O vacancy with 2 N in place of 2 O beside it near the interface of amorphous HfO2 on monolayer WS2, 1.1 Å deep in a-HfO2, measured from interface 1; TASK (remark: one site in one model; shallow levels aren't counted; involves a charge at which two N have bonded as N2 or its anion; the defect moves or rebonds away from this site; includes a wider rearrangement of the stack); stable charge with the Fermi level at the VBM of monolayer WS2: 6 e; stable charge with the Fermi level at the CBM of monolayer WS2: 0.00 e